Computed values

rhombohedral BiI3 (space group R-3), Te on I's site, in equilibrium with the phases into which the crystal would decompose by r²SCAN+rVV10 with HSE06 band edges => ΔH_f (E_F = E_VBM + E_g/2) 0.77 eV
devitrite (Na₂Ca₃Si₆O₁₆), F_O center, Wyckoff position 2i (0.12, 0.74, 0.86), at the chemical potential limit that most favours the defect by r²SCAN with HSE06 band edges => ΔH_f (E_F = E_VBM + E_g/2) 0.43 eV
CaY2ZrO6 (space group R3), N on O's site, site 9b at 0.01 0.37 0.78, in the growth that favours it most by r²SCAN with HSE06 band edges => ΔH_f (E_F = E_VBM + E_g/2) 1.44 eV
double perovskite Ba₂MgUO₆, (100) surface plane, terminated by a half layer of Ba₂O₂ over MgUO₄ by DFT (r2SCAN) => shift of the outer O atoms toward the vacuum, relative to the slab midplane -0.03 Å, shift of the outer Ba atoms toward the vacuum, relative to the slab midplane -0.31 Å
Cu₂Al₂TeSe₃ (space group C2, monoclinic), F_Se center, Wyck. 4c, x/a = 0.25, y/b = 0.26, z/c = 0.75 by r²SCAN with HSE06 band edges => charge-state transition level (+1/-1) referenced to the VBM 1.50 eV, charge-state transition level (+1/-1) under the CBM 0.59 eV
PdₓIr₁₋ₓF₄ (x = 0.75) (space group Fdd2, orthorhombic), random solid solution by DFT (r2SCAN) => average first-neighbour Pd–F interatomic distance 1.95 Å, average first-neighbour Ir–F interatomic distance 1.93 Å
Ba₂NH (space group R3̄m, rhombohedral), Na_Ba center by r²SCAN with HSE06 band edges (remark: further charges may be stable) => charge-state transition level (+2/-1) referenced to the VBM 1.07 eV, charge-state transition level (+2/-1) under the CBM 0.91 eV
Ba₂Ru₇O₁₈ (space group P1̄, triclinic), (001) surface plane, terminated by O over Ba, from the bulk band edges by DFT (r2SCAN) => electron affinity 4.37 eV
alpha-Al₂O₃, Cuᵢ–Zn_Al center by PBE0 (remark: Zn_Al–Cu_i(+2) can rearrange into a lower defect; Zn_Al–Cu_i can rearrange into a lower defect) => charge-state transition level (+2/+1) referenced to the VBM 1.56 eV
Sr₃CuIrO₆ (space group C2/c, monoclinic), (110) surface plane, terminated by SrO over O, from the bulk band edges by DFT (r2SCAN) => electron affinity 3.03 eV
Ag3Sn (space group Fm-3m), (110) surface, ending in Ag3Sn over Ag3Sn by DFT (r2SCAN) => E_vac − E_F 4.47 eV
MgZnSeS (space group P3m1, trigonal), substitutional vanadium on the Mg site by hybrid DFT (HSE06) => charge-state transition level (+1/0) referenced to the VBM 1.77 eV, charge-state transition level (+1/0) under the CBM 1.09 eV
HfₓW₁₋ₓSe₂ (x = 0.952) (space group P3̄m1, trigonal), random solid solution by r²SCAN+rVV10 => ΔH_f -1.48 eV per atom
ZrSe₃ (space group Cmcm, orthorhombic), (010) surface plane, terminated by 2 Se over Zr by r²SCAN+rVV10 => shift of the outer Se atoms toward the vacuum, relative to the slab midplane 0.01 Å
BaSr3O4 (space group Cmmm), interstitial Ba by r²SCAN with HSE06 band edges (remark: further charges may be stable) => unpaired electron count at charge +2 0.00, unpaired electron count at charge +1 1
GaP, Naᵢ migration, zinc-blende, q=+1 by RPA+ on HSE06's orbitals => E_mig for diffusion in three dimensions 1.13 eV
HfZrO₄ (space group Pc, monoclinic), Hᵢ–Si_Hf center, long-range-ordered alloy by hybrid DFT (HSE06) (remark: some electrons of Si_Hf(-2) may be the host's own) => pairing energy for n-type limit, E_F = E_c (energy cost of separating the pair) 0.26 eV
BiSc(BO₃)₂ (space group R3̄, rhombohedral), Sn_Bi center by hybrid DFT (HSE06) => charge-state transition level (+1/-1) referenced to the VBM 2.69 eV, charge-state transition level (+1/-1) under the CBM 2.44 eV
InAsS3 (space group Pnma), (103) surface, ending in S over As, S, 2 S, InS2 and As, from the bulk band edges by r²SCAN+rVV10 => electron affinity 4.89 eV
ZnSbO₂Cl (space group P2₁/m, monoclinic) by r²SCAN+rVV10 => energy above the convex hull 14 meV/atom, atomization energy per atom 3.79 eV per atom, calculated density 5.24 g/cm3, formation energy with SOC -1.487 eV per atom
Mg0.625Zn0.375SiP2 (space group I-42d), random alloy by hybrid DFT (HSE06) => theoretical E_g (with SOC) 2.01 eV, theoretical bowing constant of the band gap -0.08 eV
HfₓZr₁₋ₓS₃ (x = 0.233) (space group P2₁/m, monoclinic), random solid solution by hybrid DFT (HSE06) => theoretical bandgap energy 1.97 eV
quartz (SiO₂) (space group P3₂21, trigonal), B_Si–Al_Si center by hybrid DFT (HSE06) (remark: the host may rearrange around Al_Si–B_Si(0)) => charge-state transition level (0/-1) referenced to the VBM 2.01 eV, charge-state transition level (0/-1) under the CBM 5.77 eV
LuNbO4 (space group P2/c), N on O's site, site 4g at 0.26 0.44 0.98, in the growth that favours it most by r²SCAN with HSE06 band edges (remark: further charges may be stable) => ΔH_f (E_F = E_VBM + E_g/2) 1.94 eV